Calculated properties

* AlWO4 (P21/c): r2SCAN+U bulk over shear modulus 1.87, longitudinal sound speed 7.45 km/s, transverse sound speed 4.16 km/s, mean sound speed 4.63 km/s, Debye temperature 637 K, minimum lattice thermal conductivity 1.9 W/(m K)
* BaHgSiS4 (Ama2, no. 40): r2SCAN+rVV10 nearest neighbours (Si–S) 2.10 Å, nearest neighbours (Hg–S) 2.43 Å, nearest neighbours (Ba–S) 3.20 Å
* Rb3Ga2F9 (P63/mmc, no. 194): r²SCAN volume 17.0 Å³ per atom
* HfBi (Cmcm): r²SCAN colour CIELAB (L*) 76, colour CIELAB (a*) 0.00, colour CIELAB (b*) 3, colour CIELAB (C*) 3
* Ni5Rh2Zn (Fmmm, no. 69): r²SCAN magnetisation 0.62 T, spin polarisation at Fermi level -41 %
* Sc2Rh4InGa (P4/mmm, no. 123): r²SCAN electrons per atom (filled shells, Sc 3d) 1.8, band centre from the Fermi level (filled shells, Sc 3d) -2.89 eV, electrons per atom (filled shells, Rh 4d) 8.4, band centre from the Fermi level (filled shells, Rh 4d) -2.85 eV, electrons per atom (filled shells, In 5s) 1.1, band centre from the Fermi level (filled shells, In 5s) -6.77 eV
* YScGa4 (Immm, no. 71): r²SCAN bulk modulus 82 GPa
* As2TeSe6 (C2/m, no. 12): r2SCAN+rVV10 (remark: metallic, and in good metals electrons carry most of the heat) bulk over shear modulus 2.35, longitudinal sound speed 3.25 km/s, transverse sound speed 1.70 km/s, mean sound speed 1.90 km/s, Debye temperature 195 K, minimum lattice thermal conductivity 0.44 W/(m K)